compound	space group	case	method	spin density integrated over the atom's Voronoi cell [electrons]
monoclinic HfO2	P2_1/c	tungsten–tin defect pair (WHf–SnHf), charge 0, spin 1, about C1 symmetry, nucleus: Sn with 7 O at 2.03 to 2.35 Å, part of the defect, 3.41 Å from the atom with the most spin	DD-PBE0 on HSE06 geometries	0.014